superlattice of alternating (001) layers of perovskite SrTiO3 and CaTiO3, 3 and 1 cation planes in turn, stress-free
functional: GGA-PBEsol
remark: not checked against measurements
relative energy ΔE referenced to 0.75 perovskite SrTiO3 and 0.25 perovskite CaTiO3: 31.1 meV per formula unit